Calculated properties

HSE06 predicts that NbMoS4 (Pmma) (at 2 GPa) has a computed band gap of 0.00 eV. PBEsol predicts that Ba2Mn2OSe2F2 (I4/mmm) (no spin) has an energy relative to the ferromagnetic start of 836.8 meV per Mn atom.